Simulation summary

DFT (LDA) gives intermetallic RuPt4 [I4/m, #87] an electronic density of states near the Fermi level (within about 0.2 eV) of 1.291 states/eV per atom.
DFT (LDA) predicts that ZrSnSe3Te [P3m1, #156] (lattice parameters set to ZrPtSe3Te values) has an electronic density of states near the Fermi level (within about 0.2 eV) of 0.264 states/eV per atom.
DFT-PBEsol gives layered LiNbO2 a lowest optical-branch frequency at the BZ center (negative for an imaginary mode) of 69.87 cm^-1, a relative permittivity ε_r (electronic contribution, averaged over directions) of 8.546 and an orientationally averaged refractive index in the long-wavelength limit of 2.923.
rVV10 predicts that Sr3Bi2Se4Te2 [R-3m, #166] (remark: without LO-TO splitting) has an ω_max(Γ) of 184 cm^-1.